Calculated properties

At the rMS-RPBEl level, Zn substituting for Al in SrTaIr2Al [I-4m2] (1 in 5) (remark: doubtful: it includes the strain energy of another functional's geometry) shows a substitutional energy of 1.04 eV. At the mBEEF level, S substituting for F (site 1 of 2) in Ba2CdSe2F2 [P-4m2] (1 in 8) (remark: doubtful: it includes the strain energy of another functional's geometry) shows a substitutional energy of 6.18 eV. According to rev-vdW-DF2, Zn substituting for Cu in CoCuAl2 [Fm-3m] (1 in 8) (remark: doubtful: it includes the strain energy of another functional's geometry) has a substitutional energy of 0.67 eV. At the GAM level, manganese substituting for iron in β-FeB4O7 (1 in 4) (remark: doubtful: it includes the strain energy of another functional's geometry) shows a substitutional energy of -1.96 eV.